DFT results

BaCd2Sb2 [Fmmm] was studied in optB88-vdW, where its average DOS within approximately ±0.4 eV of the Fermi level equals 0.119 states/eV per atom and its highest phonon frequency at q = 0 for the cell used in the calculation equals 153.1 cm-1. LaYS2 [P4/mmm] was studied in r2SCAN, where its ρ_0λ within the basal plane equals 10.87 10⁻¹⁶ Ω m² and its bulk resistivity × MFP, c direction equals 10.47 10⁻¹⁶ Ω m². Within PBEsol, In5Ga2P5As2 [R3m] (-0.75% biaxial strain in the (0001) plane) is found to have a lowest zone-centre optic mode frequency (negative when imaginary) of 29.21 cm-1. Within rVV10, niobium(IV) fluoride (NbF4) [I4/mmm] (remark: doubtful: it relaxed to a cell whose proportions differ from the given one's by over 8%) is found to have an atomic volume of 13 Å³ per atom. NaIn3P2Te2 [P-4m2] (-2% biaxial strain in the (001) plane) was studied in HSE06, where its computed E_g^dir equals 1.242 eV, its strain energy equals 5.200 meV/atom and its mean in-plane stress σ_∥ (positive = tensile) equals -1.361 GPa. Within BEEF-vdW, La2CoSn [R3m] is found to have an average v_F of 2.137 10⁵ m/s. Within PBEsol, BaMgAg2Si [I-4m2] is found to have a C33 of 70.16 GPa, a C44 of 25.76 GPa, a directionally averaged bare plasma frequency of 3.534 eV, an in-plane Drude plasma frequency of 3.694 eV, a Drude ħω_p (c-axis component) of 3.191 eV and a mean ρ_0 × λ over crystal directions of 23.18 10⁻¹⁶ Ω m². chalcopyrite magnesium silicon arsenide (-1.5% biaxial strain in the (001) plane) was studied in r2SCAN, where its atomic volume equals 23 Å³ per atom. MgYAlPb2 [P3m1] was studied in WC, where its atomic volume equals 27 Å³ per atom. Within PBEsol+DMFT, La3YCo4 [Imm2] is found to have a computed E_gap of 0.0 eV. Within PBEsol+D3, BaZn2O3 [Immm] is found to have a harmonic mean of the directional hole effective masses of 0.890 m0. Within PET-OMat-S (machine-learned potential), NiAlSb [F-43m] is found to have an atomic volume of 18 Å³ per atom. Within r2SCAN, MnCo3Al2 [P4/mmm] is found to have a computed E_gap of 0.0 eV. Within r2SCAN, paramontroseite vanadium(IV) oxide (+1.8% shear strain between [001] and [100]) (remark: without LO-TO splitting) is found to have a highest phonon wavenumber at q = 0 (without LO–TO splitting) of 614 cm-1. Experimentally, unstrained VO2 (low-temperature phase, P21/c) has a highest zone-centre phonon of 710 cm⁻¹ (infrared-active, E perpendicular to a_m, infrared spectroscopy). Hf2SnSSe5 [Cm] (+3% uniaxial strain along [010]) was studied in r²SCAN+D3(BJ), where its atomic volume equals 26 Å³ per atom. Within PET-OMat-S (machine-learned potential), Zr3In [P63/mmc] (remark: without LO-TO splitting) is found to have a highest phonon wavenumber at q = 0 (without LO–TO splitting) of 186 cm-1. Tl3VSe4 [I-43m] (+4.5% biaxial strain in the (111) plane, other dimensions held) was studied in PBEsol, where its lowest zone-centre optic mode frequency (negative when imaginary) equals 25.05 cm-1, its relative permittivity ε_r (electronic contribution, averaged over directions) equals 8.886 and its orientationally averaged refractive index in the long-wavelength limit equals 2.981. CsLaS2 [P63/mmc] was studied in PBEsol, where its VRH shear modulus G equals 21.07 GPa, its Hill-averaged Young's modulus equals 53.76 GPa, its C11 equals 71.00 GPa, its C12 equals 27.34 GPa and its C13 equals 24.14 GPa. Within r2SCAN, Cu2CdSnSeTe3 [Cm] (-1.5% uniaxial strain along [010]) is found to have a strain energy of 1.225 meV/atom and a longitudinal stress in uniaxial tension (+) or compression (−) of -0.911 GPa. Within HSE12, Ag2HgGeTe4 [I-42m] is found to have an atomic volume of 32 Å³ per atom. Na3In3SeS5 [P31m] was studied in r2SCAN, where its atomic volume equals 22 Å³ per atom. Within LDA, Ag4SiGeSeS5 [Cm] is found to have an average DOS within approximately ±0.4 eV of the Fermi level of 0.090 states/eV per atom. VCrIr3Mn3 [P-6m2] (+1% uniaxial strain along [11-20]) was studied in SevenNet-l3i5 (machine-learned potential), where its atomic volume equals 13 Å³ per atom. Within HSE06, Ti6In2O [Fm-3m] is found to have a computed E_g^dir of 0.479 eV.